Calculated properties

Crystal; Theory; Remark; Γ_hop per path in the easiest direction at 100 °C [s⁻¹]; Γ_hop per path in the easiest direction at 250 °C [s⁻¹]; Γ_hop per path in the easiest direction at 400 °C [s⁻¹]
single Mo adatom on Cu(111) with Ga in a quarter of its top layer; transition-state theory on RPBE with r²SCAN+rVV10's prefactor; "not checked against measurements; the added element's arrangement is assumed; only a scale, as the barrier is under 3 kT"; 6.1e+10; 1.3e+11; 2e+11